Q: What does r²SCAN+rVV10+SOC give for C$_{5}$RuSe$_{5}$ in C2/c, #15 (at 4 GPa)?
A: The hole mass (harmonic mean over directions) is 1.023 m_e.